Simulation summary

- tetragonal BaAu2Ga2 [#139]: PET-OMat-S (machine-learned potential) compression modulus 56 GPa
- orthorhombic LuSc2In2N5 [#44]: PET-OMat-S (machine-learned potential) compression modulus 178 GPa
- tetragonal Sr2NbO4 [#139]: HSE06 compression modulus 136 GPa
- monoclinic AcLu3O6 [#8]: PBEsol compression modulus 143 GPa
- rhombohedral Ag3SeF [#146]: SevenNet-0 (machine-learned potential) compression modulus 36 GPa
- Al7As2Sb5 [R3m]: PET-OMAD-S+D3(BJ) (machine-learned potential) compression modulus 59 GPa
- trigonal RbAu3S2 [#164]: PET-MAD-S 1.6+D3(BJ) (machine-learned potential) compression modulus 18 GPa
- hexagonal ZrCo3Si2 [#191]: PET-OMat-S (machine-learned potential) compression modulus 194 GPa
- tetragonal YNiHgGe2 [#119]: PBEsol compression modulus 103 GPa
- Ti2Ir2NiCuAl2 [P-4m2]: PBEsol compression modulus 203 GPa
- Zr3C2 [P-3m1]: HSE06 compression modulus 151 GPa
- cubic YScInGa [#216]: PBEsol compression modulus 71 GPa
- ZrAgGa [Amm2]: PET-OMat-S (machine-learned potential) compression modulus 105 GPa
- cubic Ca3PCl3: PBEsol compression modulus 44 GPa
- cubic RuPtP [#216]: SOGGA compression modulus 274 GPa
- tetragonal ordered Cs1.5Rb0.5S [#115]: PBEsol compression modulus 16 GPa